Simulation summary

At the HSE06+D3(BJ) level, the (11-20) Y2ScGaN4 surface (R3m, #160) (8.2 Å film) shows a computed band gap of 1.61 eV.
According to RPBE, the (010) Fe3Co2Ni surface (Cmmm, #65) (5.8 Å film) has a computed band gap of 0.00 eV.
According to HSE06 hybrid DFT, SnGeO4 (P2_1/c, #14) has a computed band gap of 2.56 eV.
At the PBE0@PBE level, CsHSeO4 (P21/c) shows a computed band gap of 6.69 eV.